Computed values

Formula  Case  Method  Remark  Thermochemical threshold at 0 K [eV]
the gas-phase dissociative electron attachment e⁻ + (SiCl3)2O → SiCl3O + SiCl3⁻  parent molecule: hexachlorodisiloxane  PBE0-D3(BJ)//ωB97X-D3(BJ)  not checked against measurements  2.84
the gas-phase dissociative electron attachment e⁻ + WF5(NEtMe) → WF4(NEtMe) + F⁻  -  PBE0-D3(BJ)//ωB97X-D3(BJ)  not checked against measurements  1.18
dissociative (e,2e) reaction of gas-phase FeI(CO)2 leading to neutral Fe(CO)2 and the I⁺ ion  -  r2SCAN-D4//ωB97X-D3(BJ)  not checked against measurements; the double hybrid and the other functionals disagree; includes a large, rough spin-orbit shift  13.57
gas-phase dissociative electron attachment e⁻ + tBuOH → tBu + OH⁻  parent molecule: tert-butanol  PBE0-D3(BJ)//ωB97X-D3(BJ)  not checked against measurements  2.25
gas-phase ion-pair formation e⁻ + SiCl2(NHtBu) → SiCl2⁻ + NHtBu⁺ (rearranged) + e⁻  -  ωB97M-V//ωB97X-D3(BJ)  not checked against measurements  6.25
gas-phase dissociative electron attachment e⁻ + SbH2Me → SbH2⁻ + CH3  -  ωB97M-V//ωB97X-D3(BJ)  not checked against measurements  1.07
gas-phase dissociative ionization e⁻ + Hf(NMe2)(OH)2 → Hf(NMe2)(OH) + OH⁺ + 2 e⁻  -  PBE0-D3(BJ)//ωB97X-D3(BJ)  not checked against measurements  18.45
the gas-phase dissociative ionization e⁻ + AlOBr → AlBr⁺ + O + 2 e⁻  -  ωB97M-V//ωB97X-D3(BJ)  not checked against measurements  13.29
electron-attachment-induced fragmentation of vapor-phase TaCl2Br2 into TaCl2Br⁻ and neutral Br  -  ωB97M-V//ωB97X-D3(BJ)  not checked against measurements  2.17
gas-phase dissociative ionization e⁻ + isoprene → CH2CHC(CH2)2 + H⁺ + 2 e⁻  parent molecule: 2-methyl-1,3-butadiene  PBE0-D3(BJ)//ωB97X-D3(BJ)  -  17.30
gas-phase dissociative ionization e⁻ + C5Me5 → C9H12 (SMILES CC1=C(C)C(C)=C(C)[C]1) + CH3⁺ + 2 e⁻  parent molecule: pentamethylcyclopentadienyl radical  ωB97M-V//ωB97X-D3(BJ)  not checked against measurements  14.28
gas-phase DEA pathway of MoCl5(SH) with MoCl5⁻ as the ionic fragment and SH as the neutral fragment  -  r2SCAN-D4//ωB97X-D3(BJ)  not checked against measurements  -2.93